Calculated properties

PBEsol predicts that YTi2 (space group R-3m, rhombohedral) has a mean density of states in a window of roughly ±0.2 eV centred on E_F of 1.399 states/eV per atom, a ⟨v_F⟩ of 2.415 10⁵ m/s, a G_Hill of 28.23 GPa, a Hill Young's modulus E_H of 75.20 GPa, an elastic modulus C11 of 108.1 GPa and an elastic modulus C12 of 72.78 GPa.

optB88-vdW predicts that TiCuZnIn (space group F-43m, cubic) (remark: doubtful: the average over energy may be far from the value at the Fermi level itself, and can even change the other way) has a mean density of states in a window of roughly ±0.2 eV centred on E_F of 0.667 states/eV per atom.

OFR2 predicts that IrNiIn4 (space group P4/mmm, tetragonal) has a mean density of states in a window of roughly ±0.2 eV centred on E_F of 0.466 states/eV per atom.

PBEsol gives Pb2GeSi7 (space group Imm2, orthorhombic) (keeping the Sn2GeSi7 lattice) a mean density of states in a window of roughly ±0.2 eV centred on E_F of 0.091 states/eV per atom.

r2SCAN+D3(BJ) predicts that Hf3S2Se2Te2 (space group P3m1, trigonal) ((0001)-plane biaxial strain: -2.25%, cell clamped out of plane) has a mean density of states in a window of roughly ±0.2 eV centred on E_F of 0.205 states/eV per atom, an E(ε) − E(0) of 11.51 meV atom⁻¹ and a ⟨σ_∥⟩ (tension positive) of -3.156 GPa.

PBEsol+SOC gives Ni5Pb (space group R32) a mean density of states in a window of roughly ±0.2 eV centred on E_F of 1.414 states/eV per atom, a maximum spin magnetic moment on a single atom of 0.113 Bohr magnetons and a highest atom-resolved orbital moment m_L in absolute value of 0.013 Bohr magnetons.

HSEsol+SOC predicts that TiNbCN (space group P4mm, tetragonal) has a mean density of states in a window of roughly ±0.2 eV centred on E_F of 0.333 states/eV per atom.

r2SCAN gives Mg6GaAl (space group P4/mmm, tetragonal) (remark: doubtful: the k-mesh, or the interpolation on it, may be too coarse) a mean density of states in a window of roughly ±0.2 eV centred on E_F of 0.371 states/eV per atom.

SCAN+rVV10 predicts that TiNi4Pt (space group F-43m, cubic) has a mean density of states in a window of roughly ±0.2 eV centred on E_F of 0.882 states/eV per atom.

r2SCAN gives W2Si (space group P-3m1, trigonal) (keeping the W2Al lattice) a mean density of states in a window of roughly ±0.2 eV centred on E_F of 0.643 states/eV per atom, a ⟨v_F⟩ of 6.352 10⁵ m/s, a ħω_p (directional average) of 7.405 eV, an unscreened plasma energy in the basal plane of 6.919 eV, a Drude plasma energy ħω_p along the c axis of 8.292 eV and a ρ_0λ averaged over transport directions of 6.662 10⁻¹⁶ Ω m².

PBEsol gives rock-salt SnAs (space group Fm-3m) a mean density of states in a window of roughly ±0.2 eV centred on E_F of 0.313 states/eV per atom, a ⟨v_F⟩ of 15.09 10⁵ m/s, a G_Hill of 35.98 GPa, a Hill Young's modulus E_H of 92.84 GPa, an elastic modulus C11 of 162.8 GPa and an elastic modulus C12 of 29.17 GPa.

rSCAN gives PdCuAl2 (space group Fm-3m, cubic) a mean density of states in a window of roughly ±0.2 eV centred on E_F of 0.195 states/eV per atom and a ⟨v_F⟩ of 12.52 10⁵ m/s.

PBEsol predicts that Sr2IrPtIn4 (space group Amm2, orthorhombic) has a mean density of states in a window of roughly ±0.2 eV centred on E_F of 0.438 states/eV per atom, a G_Hill of 30.57 GPa, a Hill Young's modulus E_H of 78.98 GPa, a ν_H of 0.292, a polycrystalline longitudinal elastic wave velocity v_l of 3.404 km/s and a transverse elastic wave velocity in the polycrystal of 1.846 km/s.

LDA (VWN) gives Li2AgZn (space group P4/mmm, tetragonal) (at 6 GPa) a mean density of states in a window of roughly ±0.2 eV centred on E_F of 0.298 states/eV per atom.

LDA predicts that YZn3Ru2 (space group Cmmm, orthorhombic) (keeping the YZn3Co2 lattice) has a mean density of states in a window of roughly ±0.2 eV centred on E_F of 0.490 states/eV per atom.

HSE06 gives GaAgTe4 (space group P2/m) (at 1 GPa) a mean density of states in a window of roughly ±0.2 eV centred on E_F of 0.257 states/eV per atom.

r2SCAN predicts that MgZr3Au2NiAl2 (space group Amm2, orthorhombic) has a mean density of states in a window of roughly ±0.2 eV centred on E_F of 0.565 states/eV per atom.

PBEsol gives YAu2Ga3 (space group P6/mmm, hexagonal) a mean density of states in a window of roughly ±0.2 eV centred on E_F of 0.299 states/eV per atom, a G_Hill of 27.63 GPa, a Hill Young's modulus E_H of 76.08 GPa, an elastic modulus C11 of 140.4 GPa, an elastic modulus C12 of 80.44 GPa and an elastic modulus C13 of 79.84 GPa.

HSE06 gives ZrZnAl2 (space group P4/mmm, tetragonal) (at 1.5 GPa) a mean density of states in a window of roughly ±0.2 eV centred on E_F of 0.195 states/eV per atom and a ⟨v_F⟩ of 10.28 10⁵ m/s.

TM gives Ta2GeSi3 (space group Cm) a mean density of states in a window of roughly ±0.2 eV centred on E_F of 0.274 states/eV per atom.

WC gives PdAuAgIn (space group Pmmm, orthorhombic) a mean density of states in a window of roughly ±0.2 eV centred on E_F of 0.409 states/eV per atom and a ⟨v_F⟩ of 7.593 10⁵ m/s.

optPBE-vdW gives ScZr2Al (space group I-4m2, tetragonal) a mean density of states in a window of roughly ±0.2 eV centred on E_F of 0.797 states/eV per atom, a ⟨v_F⟩ of 2.416 10⁵ m/s, a ħω_p (directional average) of 2.505 eV, an unscreened plasma energy in the basal plane of 2.471 eV, a Drude plasma energy ħω_p along the c axis of 2.572 eV and a ρ_0λ averaged over transport directions of 23.19 10⁻¹⁶ Ω m².

MS2 predicts that MgPt6Sn (space group P4/mmm, tetragonal) has a mean density of states in a window of roughly ±0.2 eV centred on E_F of 0.657 states/eV per atom.

HSE06 predicts that La2Cd4Zn2GaSn (space group C222, orthorhombic) has a mean density of states in a window of roughly ±0.2 eV centred on E_F of 0.297 states/eV per atom.